We ran LDA on a two-dimensional structure of tetradymite-type Bi₂Se₂Te (1 monolayer) and found that its conduction band minimum below the vacuum level is 5.0 eV.
We ran PBE on GeSc2Se2Te2 (Imm2) and found that its computed lowest direct bandgap is 0.399 eV.